Computed values

* thallium silver telluride (TlAgTe) (Pnma, #62), Sr_Ag center: hybrid DFT (HSE06) (+1/0) thermodynamic transition level above the valence band edge 1.08 eV, (+1/0) thermodynamic transition level below the conduction band edge 0.00 eV